1. amorphous indium gallium zinc oxide with an atomic ratio of In:Ga:Zn = 2:1:2, O atom (of those within 4 Å) whose 1s level changes most at an O vacancy (charge 0): LAK with a full core hole on r2SCAN geometries (remark: such values missed their lab check; a learned potential made the glass; some sites may ionize in a larger cell; some sites include a lasting rearrangement of the glass) change in centroid energy of an atom's O K-edge absorption on introducing the defect, averaged over the 3 sites with a first coordination shell of 1 In and 2 Ga -0.07 eV
2. O/Ir(111) at θ = 1/4 ML, fcc hollow sites, (2×2), band of the Ru-C stretch of CH bonded to two C and Ru (mixed with the skeletal bend at C bonded to three C and Ru; skeletal bend at CH bonded to two C and Ru; 5 modes per cell) at the reacting site after the step Ru(EtCp)2 → C14H17Ru* + H* (Ru(EtCp)2 dissociates at a C-H bond of an ethyl's CH3), 1.0 nm² surface cell: DFT (PBEsol) (remark: not checked against measurements; the product may have lower forms) surface-normal component of the infrared intensity per cell 10 km/mol
3. La/F co-substituted polar orthorhombic Hf₀.₅Zr₀.₅O₂, La at 3.12% of the cation sublattice and F at 1.56% of the anion sublattice, stress-free, single Zr₁₆Hf₁₅LaO₆₃F special quasirandom structure, collective polarization reversal through the Pbcm intermediate with oxygen crossing the cation planes: DFT (r2SCAN) (remark: not checked against measurements) ΔE_sw (switching barrier) 154.3 meV per formula unit, total energy change on polarization reversal with the dopant configuration frozen 0.6 meV per formula unit, spontaneous polarization P_s (half the switched charge along c) 67.8 μC/cm²
4. wurtzite InN, Re_In center, chemical potentials referenced to the elemental phases: r2SCAN with HSE06 band edges (remark: an unsure finite-size correction; not checked against measurements) formation energy for E_F in the middle of the band gap -1.90 eV, favored charge state for the Fermi level at the gap center 4 e
5. AlH(CH3)2 adsorbed on Al-terminated γ-TiAl(110) precovered with 17.5 F per nm², 1.37 nm² cell: rev-vdW-DF2 (remark: the surface itself rearranges; an adsorbed state may be short-lived; it may split as it lands; the layer has a lower arrangement that the search missed; the search may have missed a lower arrangement of the layer; may include a further rebuilding of the surface) d(H_ads–Al_surf), shortest 1.65 Å, d(Al–C) in the adsorbate 1.95 Å, d(Al–H) in the adsorbate 1.80 Å
6. ZB GaAs, Ga_As center, total magnetic moment 0 μB for q = 0 and 1 μB for q = -1: hybrid DFT (HSE06) (remark: the spin is unsure; such values missed their lab check) luminescence band width at 0 K for capture of an electron by the defect with charge 0 0.22 eV, full width at half maximum of the emission band at 0 K for hole capture at charge -1 0.10 eV
7. (-111) face of monoclinic-phase HfO₂ hydroxylated to 2.3 terminal and 2.3 bridging OH nm⁻² with 2.3 coadsorbed H₂O nm⁻², C atom (bonded to H and 2 C; one of 5 alike) of intact adsorbed aniline, adsorbate coverage of 0.76 per nm²: r2SCAN on r2SCAN+rVV10 geometries ground-state QTAIM charge of C -0.01 e, QTAIM charge of C in the presence of the core hole, including the hole's charge -1.26 e, adsorbate Bader electron gain in the core-hole state (overstates charge transfer) 0.11, difference between the highest and lowest initial-state C 1s shifts of like atoms 0.19 eV
8. YF3(010) with one added YF3 unit, reaction Y* + 3 F* + 3 Al(CH3)3(g) → Y(CH3)3(g) + 3 AlF(CH3)2(g) at the added Y atom (originally bonded to 6 F), 1.66 nm² cell: r2SCAN+rVV10 (remark: this method missed its lab check on which materials etch) overall energy of reaction per atom etched 5.28 eV
9. 4H-SiC (space group #186), interstitial C next to vanadium on the Si site, 4H polytype, charge 0, spin 1/2, on the quasi-cubic site of Si, about Cs symmetry, nucleus: C with 1 C at 1.34 Å, 1 Si at 1.75 Å and 1 V at 1.87 Å, part of the defect, 1.87 Å from the atom with the most spin: r2SCAN on HSE06 geometries (remark: in a test radical the isotropic part was over 25% off the all-electron value) isotropic ¹³C hyperfine coupling constant 28.1 MHz, axial component b of the carbon-13 hyperfine tensor (A∥ = a + 2b) 18.3 MHz
10. H/Si(001)-(2×1), H-covered everywhere but the reaction site, reaction GeH3Cl(g) → GeH3* + Cl* (dissociative adsorption) at neighbouring atoms of two dimers in one row (bare Si and bare Si), 2.36 nm² supercell: transition-state theory on r2SCAN+rVV10 (remark: this method missed its lab check on barriers) log10 of the reaction rate per free site in s⁻¹ from the gas at 1 Torr and 400 °C 3.4, log10 of the reaction rate per free site in s⁻¹ from the gas at 1 Torr and 600 °C 3.1, log10 of the reaction rate per free site in s⁻¹ from the gas at 1 Torr and 800 °C 3.0, log10 of the reaction rate per free site in s⁻¹ from the gas at 1 Torr and 1000 °C 2.9, log10 of the rate constant in s⁻¹ from the adsorbed state at 400 °C 11.4, log10 of the rate constant in s⁻¹ from the adsorbed state at 600 °C 11.6
11. amorphous indium gallium zinc oxide with an atomic ratio of In:Ga:Zn = 2:1:3, O atom (bonded to 2 In, 1 Ga and 1 Zn; 3.38 Å from the defect) at interstitial H (charge +1; as a hydroxyl; nearest metals Ga at 2.4 Å, Zn at 2.6 Å, Zn at 2.7 Å, In at 2.7 Å and Ga at 3.0 Å): DFT (r2SCAN) (remark: such values missed their lab check; a learned potential made the glass) ¹⁷O quadrupolar coupling constant C_Q 2.80 MHz, EFG asymmetry parameter η 0.78
12. supported Re5 cluster on low-cristobalite SiO₂(101) covered with OSiMe3 at 2.4 groups/nm² and OH at 2.4 groups/nm², most stable three-dimensional or standing geometry: r2SCAN+rVV10 (remark: may include a change of the surface itself; an atom lies within the surface) shortest Re-Re distance in the cluster 2.26 Å, d_min to surface H 1.96 Å, overall charge state of the cluster from Bader charge analysis 0.24 e, total Hirshfeld spin moment of the cluster 0.9 μB, adhesion energy relative to the free cluster frozen in its supported geometry (positive = bound) 2.86 eV
13. monoclinic InGaZnO₄ (space group #10), (N_O + N_O) complex, Ga and Zn ordered in rows, charge +1, spin 1/2, on the O site with 2 Ga and 2 Zn at a mean 1.99 Å and the O site with 2 Ga and 2 Zn at a mean 1.99 Å, about C2h symmetry, nucleus: Ga with 5 O at 1.88 to 2.16 Å, 3.55 Å from the atom with the most spin, mean of 4 alike: hybrid DFT (HSE06) net spin within the atom's Voronoi cell 0.000 electrons
14. 6L MoS₂ stack with AbA BcB AbA CaC BcB CaC stacking, bottom-up stacking notation, uppercase anions: HSE06 on r2SCAN+rVV10 geometries (remark: not checked against measurements) projected weight of the highest-energy valence band state on layer 6 from the bottom 0.00 %, energy of the conduction band bottom at K with the top-side vacuum level set to zero -4.268 eV, wavefunction weight on layer 1 from the bottom at the conduction band edge E_c 0.00 %, wavefunction weight on layer 2 from the bottom at the conduction band edge E_c 0.00 %, wavefunction weight on layer 3 from the bottom at the conduction band edge E_c 0.00 %, wavefunction weight on layer 4 from the bottom at the conduction band edge E_c 0.00 %
15. Co diffusion along the coincidence interface of Cu(111) with two sheets of graphene, 12:13 surface unit cell match, twist angle 16.1°, graphene strain -1.5% and -1.5%: rev-vdW-DF2 (remark: the same calculation in r2SCAN missed its lab check; an idealized interface) energy of the segregated solute minus that at its most stable site in bulk Cu 0.05 eV
16. reaction SiIN(C(CH3)(NCH3))(CH3)* → Me-amd* + SiI* on Sc/Si-terminated ScSi(010) (axes c < a < b), Me-amd: N,N'-dimethylacetamidinate: optB88-vdW//rev-vdW-DF2 (remark: the same calculation in rev-vdW-DF2 missed its lab check; the path may rise further; the barrier may be far too high, as the path may not begin at the reactant's lowest pose; only an estimate, as no saddle converged; further bonds break past the saddle) forward barrier E_a,fwd, referenced to the adsorbed reactant 1.08 eV
17. amorphous indium gallium zinc oxide with an atomic ratio of In:Ga:Zn = 3:2:1, O atom (bonded to 4 In at 2.16 to 2.24 Å), pristine, quenched model 7: LAK on r2SCAN geometries (remark: such values missed their lab check; a learned potential made the glass) ¹⁷O quadrupolar coupling constant C_Q 1.00 MHz
18. unsupported (101) nanosheet comprising 6 cationic layers of t-HfO₂ (P42/nmc), indexed on a 3.6 × 3.6 × 5.2 Å cell, with 2 H2O taken up on each face, doped with 2 Y for Hf and 1 O vacancy per 45 Å² cell, dopants in the outermost cation layer at the face with the lower vacuum level before doping: one-shot HSE06 on r2SCAN+rVV10 orbitals and geometries (remark: not checked against measurements; includes the doped film's leaving its phase; sensitive to the arrangement of H; the k-mesh can miss a band edge) surface ionization energy, face with the higher undoped-film vacuum level 7.73 eV, surface ionization energy, face with the lower undoped-film vacuum level 4.49 eV, χ at the face whose vacuum level was higher before doping 4.12 eV, EA of the face with the lower vacuum level before doping 0.89 eV, computed bandgap (counting any surface states) 3.6 eV
19. interstitial H near the interface of ZrO₂/SiO₂ on Si(001), 0.4 Å into amorphous ZrO₂ from interface 2, the first SiO₂/ZrO₂ interface, bonded to 1 O at charge +1 and to 2 Zr at charge -1: TASK (remark: one site in one model; includes a wider rearrangement of the stack; the H stays a proton, with its electrons on the stack's own atoms; its depth differs with its charge; the same calculation in HSE06 missed its lab check) disproportionation energy U_eff for 2 D^q → D^(q+1) + D^(q−1), q = 0 -2.27 eV
20. HF₂⁻ attack on a ScF₂(H₂O)-OSc(OH)₂(H₂O) cluster representing Sc₂O₃ with Sc–O bond rupture in aqueous medium, with 3 extra explicit water molecules and 1 M etchant, route where the new group first attaches to the metal: ωB97M-V/SMD//B3LYP-D4 (remark: this method missed its lab check; includes the metal's uptake of water; the metal may hold too few waters; forms with a further bridge, which can be much lower, were left out) relative electronic energy of the third intermediate, uncleaved bond and a newly bound group other than H2O on the metal, referenced to the infinitely separated reactants -204.3 kJ/mol, ΔE_elec of TS4 (Sc–O cleavage) vs. separated reactants -191.4 kJ/mol, relative electronic energy of the product complex (separated reactants set to zero) -208.5 kJ/mol
21. C occupying one Si site near the interface between (11-20)-oriented 4H-SiC and its SiO₂ overlayer, a-SiO₂ side, 2.0 Å from interface 2, local coordination 1 C + 3 O: HISS (remark: one site in one model; includes a wider rearrangement of the stack; its depth differs with its charge; the same calculation in HSE06 missed its lab check) disproportionation energy U_eff for 2 D^q → D^(q+1) + D^(q−1), q = +1 1.69 eV
22. VOCl₃ + Si₂Cl₆ → VO(SiCl₃)Cl₂ + SiCl₄ (silylation, gas phase): ωB97M-V//ωB97X-D3(BJ) (remark: not checked against measurements; a species has a lower, rearranged form) 298 K reaction enthalpy -3.0 kJ/mol, free enthalpy of reaction Δ_rG at 100 °C and 1 bar -4.8 kJ/mol, free enthalpy of reaction Δ_rG at 200 °C and 1 bar -5.1 kJ/mol, free enthalpy of reaction Δ_rG at 300 °C and 1 bar -5.4 kJ/mol, free enthalpy of reaction Δ_rG at 400 °C and 1 bar -5.6 kJ/mol
23. quartz-type GeO₂, (Si_Ge + Hf_Ge) complex, charge +1, spin 1/2, about C1 symmetry, nucleus: O with 1 Ge at 1.74 Å and 1 Hf at 1.91 Å, 3.1 Å from the atom with the most spin: r2SCAN on HSE06 geometries (remark: HSE06, which gave the structure, may spread the hole too far) ¹⁷O quadrupole coupling constant -4.22 MHz, net spin within the atom's Voronoi cell 0.072 electrons
24. wurtzite GaN (space group P63mc), As on N's site next to B on Ga's site, charge +1, spin 1/2, about Cs symmetry, nucleus: Ga with 4 N at 1.95 to 2.10 Å, 3.12 Å from the atom with the most spin: hybrid DFT (HSE06) e²qQ/h for ⁶⁹Ga 21.1 MHz, EFG asymmetry parameter η 0.75, net spin within the atom's Voronoi cell -0.001 electrons, PAW-sphere s spin population of the atom -0.001 electrons, p-orbital spin population in the atom's PAW sphere 0.001 electrons, d-projected spin magnetization within the atom's PAW sphere 0.001 electrons
25. hexagonal WC (space group #187), WC-type phase, compressed in the [2-1-10] direction under uniaxial stress conditions: DFT (PBEsol) (remark: past the first instability in r2SCAN) compressive true stress σ_true at 21% compressive strain 215.8 GPa
26. single iron adatom on the (110) surface of molybdenum with half a monolayer of oxygen ordered (2×1) in threefold hollow sites, with any surface reaction taken into account: RPBE (remark: the same calculation in r2SCAN+rVV10 missed its lab check; it reacts with the surface, and a lower structure may well be missing) adatom adsorption energy vs. free atom, sign chosen so that positive means bound 2.78 eV
27. bilayer of PtSSe (Se-Pt-S from the bottom) on H-MoTe2 in AbA AbC stacking, stacking sequence read from the bottom up, capital letters denote anions, lattice-matched by strain: optB86b-vdW (remark: not checked against measurements) electrostatic potential difference (vacuum above minus vacuum below) -793.2 mV
28. a regular O atom (as a self-trapping site) near the interface of amorphous HfO2 on amorphous In3GaZn2O8, 1.3 Å into the amorphous In3GaZn2O8 from interface 1, at a site bonded to 1 Hf + 2 In: HISS (remark: one site in one model; the glass itself may hold the carrier; the same calculation in HSE06 missed its lab check) thermodynamic transition level ε(+2/0) relative to the valence band maximum of amorphous In₃GaZn₂O₈ 0.56 eV
29. cubic TiC (space group #225), interstitial N (Nᵢ) diffusion, in its equilibrium configuration N kicks out a host C atom and occupies its site: PBEsol + harmonic transition-state theory on rescaled r2SCAN geometries and vibrations (remark: not checked against measurements; the lowest interstitial has a host atom off its site, which may take a high barrier to reach; in the undisturbed crystal it would dissolve less, bind to vacancies much more strongly and perhaps move faster; most of the impurity would be trapped at vacancies, so a measured diffusivity would be lower) common logarithm of the diffusion constant in m² s⁻¹ at 100 °C -48.6, common logarithm of the diffusion constant in m² s⁻¹ at 400 °C -30.4, common logarithm of the diffusion constant in m² s⁻¹ at 800 °C -21.9, apparent activation energy of the diffusion coefficient at 400 °C 3.04 eV, log₁₀[D₀/(m² s⁻¹)] at 400 °C -7.6
30. ZnO (wurtzite), Ce content 4.17% of cation sites, compensating cation vacancies 4.17% of cation sites, unstressed, one Zn₄₄Ce₂O₄₈ SQS, +P to −P along the lowest unconstrained path located, 48 f.u. switched: r2SCAN+rVV10 (remark: not checked against measurements) ΔE_sw (switching barrier) 61.1 meV per formula unit
31. non-crystalline In-Zn oxide of metal composition In:Zn = 1:3, Zn atom (with a share of the trapped electrons; neighbours O at 1.97, 2.19 and 2.20 Å; nearest metal Zn at 2.45 Å; 2.84 Å from the defect) at interstitial H (charge -1; as a hydroxyl; nearest metals Zn at 2.5 Å, Zn at 2.6 Å, Zn at 2.7 Å, Zn at 2.7 Å and Zn at 2.8 Å): DFT (r2SCAN) (remark: not checked against measurements; a learned potential made the glass; it may ionize in a larger cell; metals trap two of the electrons, and in HSE06 such forms are almost never as stable as charge +1; includes a lasting rearrangement of the glass; without the cell's charged background, about 0.2 eV higher per unit of positive charge; with the core hole its sign may differ) initial-state chemical shift of the Zn 1s binding energy from its mean in the defect-free film 1.15 eV, initial-state Zn 1s core-level shift (CLS) from the same atom's binding energy in the pristine structure 0.23 eV
32. zinc-blende InP (space group F-43m), Se on P's site next to interstitial H, charge 0, atom: In with 1 H at 1.90 Å, 3 P at 2.54 Å and 1 Se at 3.13 Å, 1.9 Å from the defect: r2SCAN ΔSCF (remark: such values missed their lab check, which had only other elements; one k-point can split like atoms by about 0.3 eV) In 3d core-level binding energy shift from the defect-free crystal -0.30 eV, initial-state contribution to the In 3d core-level shift relative to the perfect crystal -0.31 eV, final-state relaxation contribution to the In 3d BE shift from the perfect-lattice value 0.01 eV